First-principles data

Task: estimate the r2SCAN meta-GGA result for a Zn atom (bonded to 4 O and 1 H; to 4 O without the defect; 1.73 Å from the defect) at interstitial H (charge -1; as H on metal; nearest metals Zn at 1.6 Å, Zn at 1.7 Å, Ga at 2.7 Å, Zn at 3.1 Å and In at 3.1 Å) in amorphous InGaZnO4 of low density (5.24 g/cm³) (remark: not checked against measurements; a learned potential made the glass; usually not the lowest form at this charge; without the cell's charged background, about 0.2 eV higher per unit of positive charge; with the core hole its sign may differ).
Answer: Zn 1s binding energy shift in the initial-state approximation, relative to the Zn mean in the pristine film -0.08 eV and initial-state zinc 1s core-electron binding energy minus that of the same atom without the defect -0.01 eV